Calculated properties

According to r2SCAN meta-GGA, Mg16Hf15CoB64 (P6/mmm) has a density of 6.76 g/cm3, a crystal binding energy relative to isolated atoms of 6.01 eV per atom and a DOS at E_F of 0.134 per eV per atom.
At the r2SCAN meta-GGA level, scandium aluminum oxide (ScAl7O12) (#7) shows a density of 3.99 g/cm3, a decomposition energy ΔE_d (compound minus competing phases) of 43 meV/atom and a crystal binding energy relative to isolated atoms of 6.50 eV per atom.
At the r2SCAN+rVV10 level, Ag2Ga2Te3S (#5) shows a density of 5.79 g/cm3, a decomposition energy ΔE_d (compound minus competing phases) of 20 meV/atom and a crystal binding energy relative to isolated atoms of 3.24 eV per atom.
According to r2SCAN+rVV10, gallium oxide (#166) has a density of 5.89 g/cm3, a decomposition energy ΔE_d (compound minus competing phases) of 188 meV/atom and a crystal binding energy relative to isolated atoms of 4.88 eV per atom. Measurements on Ga2O3 (corundum, R-3c) find a density of 6.44 g/cm³ (calculated from unit cell). Measurements on Ga2O3 (β, monoclinic, C2/m) find a cohesive energy of 4.9031 eV per atom (0 K).
According to HSE06 hybrid DFT, Sn11SiO24 (#65) has a density of 6.81 g/cm3 and a decomposition energy ΔE_d (compound minus competing phases) of 56 meV/atom.
At the r2SCAN meta-GGA level, titanium tantalum oxide (TiTa2O7) (#15) shows a density of 7.57 g/cm3, a decomposition energy ΔE_d (compound minus competing phases) of 19 meV/atom and a crystal binding energy relative to isolated atoms of 7.16 eV per atom.
At the r2SCAN meta-GGA level, sodium niobium tungsten sulfide (NaNb9W4S2) (#123) shows a density of 10.02 g/cm3, a decomposition energy ΔE_d (compound minus competing phases) of 74 meV/atom, a crystal binding energy relative to isolated atoms of 6.36 eV per atom and a DOS at E_F of 0.72 per eV per atom.
At the r2SCAN+rVV10 level, Ba2InSb2F (P212121) shows a density of 5.68 g/cm3, a decomposition energy ΔE_d (compound minus competing phases) of -20 meV/atom and a crystal binding energy relative to isolated atoms of 4.05 eV per atom.
At the r2SCAN meta-GGA level, the Ni-Be compound NiBe3 (#139) shows a density of 4.26 g/cm3, a decomposition energy ΔE_d (compound minus competing phases) of 12 meV/atom, a crystal binding energy relative to isolated atoms of 4.30 eV per atom and a DOS at E_F of 0.23 per eV per atom.
At the r2SCAN meta-GGA level, NaSr5Mn6O18 (P63/mcm) shows a density of 5.19 g/cm3, a decomposition energy ΔE_d (compound minus competing phases) of 38 meV/atom, a crystal binding energy relative to isolated atoms of 5.15 eV per atom and a DOS at E_F of 0.43 per eV per atom.
At the r2SCAN meta-GGA level, scandium zirconium nitride (Sc2Zr7N10) (#194) shows a density of 6.27 g/cm3, a decomposition energy ΔE_d (compound minus competing phases) of 72 meV/atom, a crystal binding energy relative to isolated atoms of 6.93 eV per atom and a DOS at E_F of 0.20 per eV per atom.
At the r2SCAN meta-GGA level, lithium bismuthate (#148) shows a density of 7.05 g/cm3, a decomposition energy ΔE_d (compound minus competing phases) of 47 meV/atom and a crystal binding energy relative to isolated atoms of 3.77 eV per atom.
According to r2SCAN+rVV10, copper tantalum palladium telluride (Cu3TaPdTe4) (#215) has a density of 7.50 g/cm3, a decomposition energy ΔE_d (compound minus competing phases) of 150 meV/atom and a crystal binding energy relative to isolated atoms of 4.07 eV per atom.
At the DFT (PBEsol) level, CsRb3InHf2ZrSbO12 (P1) shows a density of 5.86 g/cm3 and a decomposition energy ΔE_d (compound minus competing phases) of 53 meV/atom.
According to r2SCAN+rVV10, SbPS3 (P21/c) has a density of 3.37 g/cm3, a decomposition energy ΔE_d (compound minus competing phases) of 59 meV/atom and a crystal binding energy relative to isolated atoms of 3.35 eV per atom.
At the r2SCAN+rVV10 level, Rb10K9In(N3)20 (#1) shows a density of 2.64 g/cm3, a decomposition energy ΔE_d (compound minus competing phases) of 31 meV/atom and a crystal binding energy relative to isolated atoms of 4.04 eV per atom.
According to r2SCAN meta-GGA, MgSn2O3 (Pnma) has a density of 5.47 g/cm3, a decomposition energy ΔE_d (compound minus competing phases) of 98 meV/atom and a crystal binding energy relative to isolated atoms of 4.60 eV per atom.
According to r2SCAN meta-GGA, Nb2O5 (Pnma) has a density of 3.86 g/cm3 and a crystal binding energy relative to isolated atoms of 6.67 eV per atom. In the lab, Nb2O5 (phase not stated) shows a density of 4.5 g/cm³ and a cohesive energy of 6.79 eV per atom.
According to r2SCAN meta-GGA, CuW2N3 (P-3m1) has a density of 12.22 g/cm3, a crystal binding energy relative to isolated atoms of 6.04 eV per atom and a DOS at E_F of 0.258 per eV per atom.
At the r2SCAN meta-GGA level, Y3SiTe2 (#12) shows a density of 5.41 g/cm3, a decomposition energy ΔE_d (compound minus competing phases) of -21 meV/atom, a crystal binding energy relative to isolated atoms of 5.04 eV per atom and a DOS at E_F of 0.35 per eV per atom.
According to r2SCAN meta-GGA, CaNdRu2Al2B (#107) has a density of 5.49 g/cm3, a decomposition energy ΔE_d (compound minus competing phases) of 46 meV/atom and a DOS at E_F of 0.34 per eV per atom.
According to r2SCAN meta-GGA, LaAlSi (P-6m2) has a density of 4.64 g/cm3, a crystal binding energy relative to isolated atoms of 4.80 eV per atom and a DOS at E_F of 0.227 per eV per atom.
According to r2SCAN+rVV10, thorium nitride chloride (#166) has a density of 7.08 g/cm3 and a crystal binding energy relative to isolated atoms of 6.59 eV per atom.
According to r2SCAN+rVV10, Sr24MoSi7O7N (#1) has a density of 4.08 g/cm3 and a crystal binding energy relative to isolated atoms of 4.07 eV per atom.